Calculated properties

## amorphous In-Zn oxide (In:Zn = 1:1), In atom (neighbours O at 2.11, 2.16, 2.18, 2.30, 2.45 and 2.47 Å; nearest metal Zn at 2.95 Å), defect-free, quenched sample 3
r²SCAN ΔSCF results
remark: not checked against measurements; a learned potential made the glass
In 3d XPS binding energy shift vs. the mean over In atoms in the defect-free film: 0.62 eV

## a-Al2O3 on a-In3GaZn2O8, In atom (bonded to 5 O at 2.06 to 2.27 Å; 3.3 Å from the defect's centre; 6.6 Å into the amorphous In3GaZn2O8 from the interface) at an O vacancy with added 2 H (charge +2; 6.0 Å into the amorphous In3GaZn2O8 from the interface) in a stack
r²SCAN ΔSCF on HSE06 geometries results
remark: atoms' shifts narrowly missed their lab check; one small model of the interface; includes a wider rearrangement of the stack; the passivant doesn't stay bonded at the defect
In 3d binding energy shift relative to the average inside the defect-free amorphous In3GaZn2O8: 0.85 eV

## InGaZnO4 (amorphous, low density, 5.53 g/cm³), In atom (with a share of the trapped electrons; neighbours O at 2.08, 2.12, 2.13 and 2.22 Å; nearest metal In at 2.88 Å; 3.37 Å from the defect) at interstitial H (charge -1; as a hydroxyl; nearest metals In at 2.5 Å, Ga at 2.5 Å, Ga at 2.6 Å, Zn at 2.6 Å and In at 3.1 Å)
LAK ΔSCF on r²SCAN geometries results
remark: not checked against measurements; a learned potential made the glass; metals trap two of the electrons, and in HSE06 such forms are almost never as stable as charge +1; includes a lasting rearrangement of the glass; without the cell's charged background, about 0.2 eV higher per unit of positive charge
In 3d XPS binding energy shift vs. the mean over In atoms in the defect-free film: -0.35 eV

## a-InZnO (In:Zn = 1:2), In atom (with a share of the trapped electrons; neighbours O at 2.18, 2.20, 2.28 and 2.43 Å; nearest metal Zn at 2.93 Å; 1.95 Å from the defect) at an O vacancy (charge 0; the missing O was bonded to 1 In and 3 Zn; nearest metals In at 1.9 Å, Zn at 2.0 Å, Zn at 2.5 Å, Zn at 2.6 Å and Zn at 3.3 Å)
LAK ΔSCF on r²SCAN geometries results
remark: not checked against measurements; a learned potential made the glass; the structure isn't a minimum in HSE06; includes a lasting rearrangement of the glass
In 3d XPS binding energy shift vs. the mean over In atoms in the defect-free film: -0.27 eV

## amorphous In2O3, In atom (neighbours O at 2.11, 2.14, 2.20, 2.20 and 2.23 Å; H at 1.90 Å; nearest metal In at 3.11 Å; 1.9 Å from the defect) at interstitial H (charge -1; as H on metal; nearest metals In at 1.9 Å, In at 2.0 Å, In at 2.8 Å, In at 2.8 Å and In at 3.3 Å)
LAK ΔSCF on r²SCAN geometries results
remark: not checked against measurements; a learned potential made the glass; usually not the lowest form at this charge; without the cell's charged background, about 0.2 eV higher per unit of positive charge
In 3d XPS binding energy shift vs. the mean over In atoms in the defect-free film: -0.40 eV

## amorphous indium gallium zinc oxide with an atomic ratio of In:Ga:Zn = 1:4:1, In atom (neighbours O at 2.03, 2.09, 2.13, 2.19 and 2.30 Å; nearest metal Ga at 2.83 Å; 2.17 Å from the defect) at an O vacancy (charge +2; the missing O was bonded to 1 In and 2 Ga; nearest metals In at 2.2 Å, Ga at 2.7 Å, Ga at 2.8 Å, In at 3.3 Å and Ga at 3.5 Å)
HSE06 ΔSCF on r²SCAN geometries results
remark: not checked against measurements; a learned potential made the glass; without the cell's charged background, about 0.2 eV higher per unit of positive charge
In 3d XPS binding energy shift vs. the mean over In atoms in the defect-free film: 0.47 eV

## a-Al2O3 on a-InGaZnO4, In atom (bonded to 4 O at 2.08 to 2.29 Å and 1 In at 3.00 Å; 2.0 Å from the defect's centre; 6.0 Å into the amorphous InGaZnO4 from the interface) at an O vacancy (charge 0; 6.4 Å into the amorphous InGaZnO4 from the interface) in a stack
HSE06 ΔSCF results
remark: atoms' shifts narrowly missed their lab check; one small model of the interface
In 3d binding energy shift relative to the average inside the defect-free amorphous InGaZnO4: -0.40 eV

## amorphous In-Ga oxide (In:Ga = 1:1), In atom (neighbours O at 2.08, 2.13, 2.14, 2.17, 2.23 and 2.27 Å; nearest metal Ga at 2.98 Å; 3.66 Å from the defect) at an O vacancy (charge +2; the missing O was bonded to 2 In and 1 Ga; nearest metals In at 2.1 Å, In at 2.4 Å, Ga at 2.6 Å, Ga at 3.6 Å and In at 3.7 Å)
HSE06 ΔSCF on r²SCAN geometries results
remark: not checked against measurements; a learned potential made the glass; includes a lasting rearrangement of the glass; without the cell's charged background, about 0.2 eV higher per unit of positive charge
In 3d XPS binding energy shift vs. the mean over In atoms in the defect-free film: -0.68 eV

## amorphous indium gallium zinc oxide with an atomic ratio of In:Ga:Zn = 3:2:1, In atom (with a share of the trapped electrons; neighbours O at 2.08, 2.20 and 2.32 Å; nearest metal In at 3.14 Å; 1.65 Å from the defect) at an O vacancy (charge 0; the missing O was bonded to 2 In and 1 Ga; nearest metals In at 1.7 Å, In at 1.8 Å, Ga at 2.4 Å, In at 3.0 Å and Ga at 3.4 Å)
r²SCAN ΔSCF results
remark: not checked against measurements; a learned potential made the glass
In 3d XPS binding energy shift vs. the mean over In atoms in the defect-free film: -0.63 eV

## amorphous indium gallium zinc oxide with an atomic ratio of In:Ga:Zn = 3:1:2, In atom (with a share of the trapped electrons; neighbours O at 2.24, 2.26, 2.29, 2.30 and 2.34 Å; nearest metal Ga at 2.61 Å; 2.34 Å from the defect) at interstitial H (charge -1; as a hydroxyl; nearest metals In at 2.3 Å, In at 2.4 Å, In at 2.4 Å, In at 2.8 Å and In at 2.9 Å)
HSE06 ΔSCF on r²SCAN geometries results
remark: not checked against measurements; a learned potential made the glass; it may ionize in a larger cell; metals trap two of the electrons, and in HSE06 such forms are almost never as stable as charge +1; without the cell's charged background, about 0.2 eV higher per unit of positive charge
In 3d XPS binding energy shift vs. the mean over In atoms in the defect-free film: -0.36 eV

## amorphous In-Ga-Zn oxide (In:Ga:Zn = 2:1:2), In atom (neighbours O at 2.03, 2.04, 2.07 and 2.08 Å; nearest metal Ga at 3.01 Å; 2.4 Å from the defect) at an O vacancy (charge +2; the missing O was bonded to 2 In and 1 Zn; nearest metals In at 2.3 Å, In at 2.4 Å, Zn at 2.8 Å, In at 2.8 Å and In at 3.1 Å)
LAK ΔSCF on r²SCAN geometries results
remark: not checked against measurements; a learned potential made the glass; without the cell's charged background, about 0.2 eV higher per unit of positive charge
In 3d XPS binding energy shift vs. the mean over In atoms in the defect-free film: 0.34 eV

## amorphous indium gallium zinc oxide with an atomic ratio of In:Ga:Zn = 3:1:1, In atom (neighbours O at 2.08, 2.11, 2.21, 2.22 and 2.32 Å; nearest metal Zn at 3.19 Å; 2.2 Å from the defect) at an O vacancy (charge +2; the missing O was bonded to 3 In; nearest metals In at 2.2 Å, In at 2.2 Å, In at 2.7 Å, In at 3.4 Å and In at 3.6 Å)
r²SCAN ΔSCF results
remark: not checked against measurements; a learned potential made the glass; includes a lasting rearrangement of the glass; without the cell's charged background, about 0.2 eV higher per unit of positive charge
In 3d XPS binding energy shift vs. the mean over In atoms in the defect-free film: 0.32 eV

## amorphous indium gallium zinc oxide with an atomic ratio of In:Ga:Zn = 2:1:1, In atom (neighbours O at 2.12, 2.14, 2.15, 2.19 and 2.35 Å; H at 1.75 Å; nearest metal Ga at 2.97 Å; 1.75 Å from the defect) at interstitial H (charge -1; as H on metal; nearest metals In at 1.8 Å, In at 1.9 Å, Ga at 2.8 Å, In at 3.4 Å and Ga at 3.5 Å)
HSE06 ΔSCF on r²SCAN geometries results
remark: not checked against measurements; a learned potential made the glass; usually not the lowest form at this charge; without the cell's charged background, about 0.2 eV higher per unit of positive charge
In 3d XPS binding energy shift vs. the mean over In atoms in the defect-free film: -0.26 eV

## amorphous In-Ga-Zn oxide (In:Ga:Zn = 4:2:3), In atom (neighbours O at 2.06, 2.12, 2.14, 2.14 and 2.17 Å; nearest metal Ga at 2.87 Å; 2.61 Å from the defect) at interstitial H (charge +1; as a hydroxyl; nearest metals Zn at 2.5 Å, In at 2.6 Å, In at 2.9 Å, In at 3.1 Å and Ga at 3.2 Å)
HSE06 ΔSCF on r²SCAN geometries results
remark: not checked against measurements; a learned potential made the glass; without the cell's charged background, about 0.2 eV higher per unit of positive charge
In 3d XPS binding energy shift vs. the mean over In atoms in the defect-free film: 0.42 eV

## amorphous In-Ga-Zn oxide (In:Ga:Zn = 4:1:1), In atom (with a share of the trapped electrons; neighbours O at 2.07, 2.21, 2.21, 2.38 and 2.42 Å; nearest metal Ga at 2.86 Å; 1.81 Å from the defect) at an O vacancy holding one H (charge -1; as H on metal; the missing O was bonded to 4 In; nearest metals Ga at 1.7 Å, In at 1.7 Å, In at 1.8 Å, In at 3.2 Å and Zn at 3.6 Å)
HSE06 ΔSCF on r²SCAN geometries results
remark: not checked against measurements; a learned potential made the glass; it may ionize in a larger cell; metals trap two of the electrons, and in HSE06 such forms are almost never as stable as charge +1; without the cell's charged background, about 0.2 eV higher per unit of positive charge
In 3d XPS binding energy shift vs. the mean over In atoms in the defect-free film: -0.17 eV

## amorphous In-Ga-Zn oxide (In:Ga:Zn = 5:1:6), In atom (with a share of the trapped electrons; neighbours O at 2.16, 2.23 and 2.25 Å; nearest metal Zn at 2.83 Å; 2.78 Å from the defect) at interstitial H (charge -1; as a hydroxyl; nearest metals Zn at 2.4 Å, Ga at 2.5 Å, Zn at 2.6 Å, In at 2.8 Å and In at 3.0 Å)
HSE06 ΔSCF on r²SCAN geometries results
remark: not checked against measurements; a learned potential made the glass; it may ionize in a larger cell; metals trap two of the electrons, and in HSE06 such forms are almost never as stable as charge +1; without the cell's charged background, about 0.2 eV higher per unit of positive charge
In 3d XPS binding energy shift vs. the mean over In atoms in the defect-free film: -0.48 eV

## amorphous indium gallium zinc oxide with an atomic ratio of In:Ga:Zn = 2:2:1, In atom (neighbours O at 2.12, 2.14, 2.22, 2.23, 2.24 and 2.29 Å; nearest metal Ga at 3.03 Å; 3.29 Å from the defect) at interstitial H (charge +1; as a hydroxyl; nearest metals Ga at 2.4 Å, In at 2.5 Å, Ga at 2.7 Å, Ga at 2.8 Å and In at 3.2 Å)
HSE06 ΔSCF on r²SCAN geometries results
remark: not checked against measurements; a learned potential made the glass; without the cell's charged background, about 0.2 eV higher per unit of positive charge
In 3d XPS binding energy shift vs. the mean over In atoms in the defect-free film: -0.19 eV

## a-SiO2 on a-InGaZnO4, In atom (bonded to 4 O at 1.96 to 2.17 Å; 6.0 Å from the defect's centre; 0.3 Å into the amorphous SiO2 from the interface) at an O vacancy with added N (charge +3; spin moment 2 μB; 0.2 Å into the amorphous InGaZnO4 from the interface) in a stack
HSE06 ΔSCF results
remark: atoms' shifts narrowly missed their lab check; one small model of the interface; the mean of any spin-split line; includes a wider rearrangement of the stack; atoms move off their sites; includes this model's interface dipole
In 3d binding energy shift relative to the average inside the defect-free amorphous InGaZnO4: 1.58 eV

## amorphous In-Ga-Zn oxide (In:Ga:Zn = 5:1:3), In atom (with a share of the trapped electrons; neighbours O at 2.17, 2.21, 2.30, 2.34 and 2.39 Å; nearest metal Zn at 3.11 Å; 2.78 Å from the defect) at interstitial H (charge -1; as a hydroxyl; nearest metals Zn at 2.4 Å, In at 2.6 Å, In at 2.7 Å, In at 2.7 Å and In at 2.8 Å)
r²SCAN ΔSCF results
remark: not checked against measurements; a learned potential made the glass; it may ionize in a larger cell; metals trap two of the electrons, and in HSE06 such forms are almost never as stable as charge +1; without the cell's charged background, about 0.2 eV higher per unit of positive charge
In 3d XPS binding energy shift vs. the mean over In atoms in the defect-free film: -0.11 eV

## amorphous indium gallium zinc oxide with an atomic ratio of In:Ga:Zn = 1:3:2, In atom (with a share of the trapped electrons; neighbours O at 2.07, 2.17 and 2.24 Å; nearest metal In at 2.91 Å; 1.82 Å from the defect) at an O vacancy (charge 0; the missing O was bonded to 2 In, 1 Ga and 1 Zn; nearest metals In at 1.8 Å, In at 1.9 Å, Ga at 2.2 Å, Zn at 2.5 Å and Ga at 3.6 Å)
HSE06 ΔSCF on r²SCAN geometries results
remark: not checked against measurements; a learned potential made the glass
In 3d XPS binding energy shift vs. the mean over In atoms in the defect-free film: -0.47 eV

## amorphous indium gallium zinc oxide with an atomic ratio of In:Ga:Zn = 10:1:1, metal with a share of the trapped electrons at interstitial H (charge -1; with two electrons trapped on metals)
LAK ΔSCF on r²SCAN geometries results
remark: not checked against measurements; a learned potential made the glass; without the cell's charged background, about 0.2 eV higher per unit of positive charge; most sites may ionize in a larger cell; some sites aren't minima in HSE06; most sites include a lasting rearrangement of the glass; most sites are probably less stable than at charge +1
mean shift in In 3d core-electron binding energy (ΔCEBE) across 23 sites where the atom is indium, measured from that element's average in the defect-free film: -0.38 eV
minimum In 3d core-level binding-energy shift over 23 In sites (relative to the In mean in the defect-free film): -1.01 eV
Eb(In 3d, highest of 23 In sites) − Eb(In 3d, defect-free film mean): -0.08 eV
In 3d BE shift vs. the defect-free film's In mean (average of the 7 sites with 3 O as bonded neighbors): -0.47 eV
In 3d BE shift vs. the defect-free film's In mean (average of the 14 sites with 4 O as bonded neighbors): -0.31 eV

## amorphous indium gallium zinc oxide with an atomic ratio of In:Ga:Zn = 1:1:2, In atom (with a share of the trapped electrons; neighbours O at 2.07, 2.27, 2.28 and 2.32 Å; nearest metal Zn at 2.56 Å; 1.97 Å from the defect) at an O vacancy holding one H (charge -1; as H on metal; the missing O was bonded to 1 In and 2 Zn; nearest metals Zn at 1.6 Å, Zn at 1.9 Å, In at 2.0 Å, Zn at 3.0 Å and Zn at 3.1 Å)
HSE06 ΔSCF on r²SCAN geometries results
remark: not checked against measurements; a learned potential made the glass; it may ionize in a larger cell; metals trap two of the electrons, and in HSE06 such forms are almost never as stable as charge +1; without the cell's charged background, about 0.2 eV higher per unit of positive charge
In 3d XPS binding energy shift vs. the mean over In atoms in the defect-free film: -0.81 eV